DFT results

Task: estimate the r²SCAN result for the (31-42) surface of LuTa3ReOs3 in R-3m.
Answer: surface energy 2.8 J/m2

Q: What does r²SCAN give for the rhombohedral Ga2Mg3Te4O18(10-14) surface in R32, no. 155 (remark: may be polar)?
A: The surface energy is 1.2 J/m2.

Q: What does r²SCAN give for a (310)-oriented surface of ZnAu3 (R2)?
A: The surface energy is 1.0 J/m2.

Q: What does r²SCAN give for the cubic Cu4MgSc(111) surface in F-43m, no. 216?
A: The surface energy is 1.6 J/m2.

Q: What does r²SCAN give for the rhombohedral OsRe4Ta4Ti(10-17) surface in R-3m, no. 166?
A: The surface energy is 3.5 J/m2.

Task: estimate the r²SCAN result for the monoclinic AlInF4(111) surface in Cc, no. 9.
Answer: surface energy 0.4 J/m2

Q: What does r²SCAN give for the (021) surface of TiMnSi2 in Pbam?
A: The surface energy is 1.9 J/m2.

Q: What does r²SCAN give for the (201) surface of ScNi3Cu2 in Cmmm (no spin)?
A: The surface energy is 1.9 J/m2.

Q: What does r²SCAN give for the orthorhombic Rh2NaH7(010) surface in Cmmm, no. 65 (different surface termination)?
A: The surface energy is 0.8 J/m2.

Task: estimate the r²SCAN result for the rhombohedral Os4GeSi3(10-14) surface in R3, no. 146 (remark: may be polar).
Answer: surface energy 2.3 J/m2

Q: What does r²SCAN+rVV10 give for the (10-10) surface of BaSn3 in P63/mmc?
A: The surface energy is 0.5 J/m2.

Task: estimate the r²SCAN+rVV10 result for the (110) surface of Ag2HgGeTe4 in I-4.
Answer: surface energy 0.4 J/m2